DFT results

| Formula | Space group | Case | Functional | Remark | Formation enthalpy [eV] |
|---|---|---|---|---|---|
| AlCuNiPt | Pmmm, #47 | $\mathrm{V_{Cu}}$ (q = 0) defect, supercell size: 32 atoms, reference: pure elements | DFT-PBEsol | - | 1.57 |
| AlAgSiTe$_4$ | I$\bar{4}$, #82 | $\mathrm{V_{Si}}$ (q = 0) defect, supercell size: 35 atoms, reference: pure elements | r²SCAN+rVV10 | doubtful: it includes the strain energy of another functional's geometry | 2.61 |
| WTa$_3$S$_7$Se | Cm, #8 | $\mathrm{N_{i}}$ (q = 0) defect, supercell size: 36 atoms, reference: pure elements | DFT-HSE06 | doubtful: it includes the strain energy of another functional's geometry | 1.75 |
| CaMgSb2 | Pmmn | neutral H interstitial, 32-atom cell, from the pure elements | DFT (LDA) | doubtful: it includes the strain energy of another functional's geometry | 0.42 |